{"formula": "beta-Si3N4", "sg": "P63/m", "case": "C on N's site next to P on Si's site, charge -1, spin 1/2, on the N site with 3 Si at a mean 1.74 Å, about Cs symmetry, nucleus: Si with 4 N at 1.71 to 1.74 Å, 5.87 Å from the atom with the most spin, mean of 2 alike", "xc": "PBEsol on HSE06 geometries", "remark": "this charge is never the stable one; the isotropic part lacks core polarization", "isotropic ²⁹Si hyperfine coupling a [MHz]": -22.9, "axial ²⁹Si hyperfine coupling b (A∥ = a + 2b) [MHz]": -1.08}
{"formula": "4H-SiC", "sg": "P63mc", "case": "Zn on Si's site, 4H polytype, charge +1, spin 3/2, on the hexagonal site of Si, about C3v symmetry, nucleus: Si with 4 C at 1.87 to 1.89 Å, 1.87 Å from the atom with the most spin, mean of 6 alike", "xc": "r2SCAN on HSE06 geometries", "remark": "the isotropic part lacks core polarization", "isotropic ²⁹Si hyperfine coupling a [MHz]": 7.39, "axial ²⁹Si hyperfine coupling b (A∥ = a + 2b) [MHz]": -0.54}
{"formula": "diamond cubic Si", "case": "Au_{Si}-F_{i} pair, charge +1, spin 1/2, about Cs symmetry, nucleus: Si with 4 Si at 2.34 to 2.37 Å, 5.6 Å from the atom with the most spin", "xc": "HSE06", "remark": "the isotropic part lacks core polarization", "isotropic ²⁹Si hyperfine coupling a [MHz]": -22.4, "axial ²⁹Si hyperfine coupling b (A∥ = a + 2b) [MHz]": -0.71}
{"formula": "low quartz (SiO2)", "case": "Sn_{Si}-V_{O} pair, charge +1, spin 1/2, about C1 symmetry, nucleus: Si with 4 O at 1.58 to 1.81 Å, part of the defect, 4.13 Å from the atom with the most spin", "xc": "PBEsol on HSE06 geometries", "remark": "this charge is never the stable one; the isotropic part lacks core polarization", "isotropic ²⁹Si hyperfine coupling a [MHz]": 0.32, "axial ²⁹Si hyperfine coupling b (A∥ = a + 2b) [MHz]": -0.32}
{"formula": "zinc-blende SiGe", "sg": "F-43m", "case": "vacancy of Ge next to a vacancy of Si, an ordered alloy, charge +1, spin 1/2, about Cs symmetry, nucleus: Si with 4 Ge at 2.39 to 2.42 Å, 3.94 Å from the atom with the most spin, mean of 2 alike", "xc": "r2SCAN on HSE06 geometries", "remark": "the isotropic part lacks core polarization", "isotropic ²⁹Si hyperfine coupling a [MHz]": -23.0, "axial ²⁹Si hyperfine coupling b (A∥ = a + 2b) [MHz]": -3.00}
{"formula": "Si2N2O", "sg": "Cmc21, No. 36", "case": "Cu_{Si}, charge 0, spin 3/2, about C1 symmetry, nucleus: Si with 1 O at 1.62 Å and 3 N at 1.71 to 1.73 Å, 3.16 Å from the atom with the most spin", "xc": "r2SCAN on HSE06 geometries", "remark": "the isotropic part lacks core polarization", "isotropic ²⁹Si hyperfine coupling a [MHz]": 6.90, "axial ²⁹Si hyperfine coupling b (A∥ = a + 2b) [MHz]": -0.37}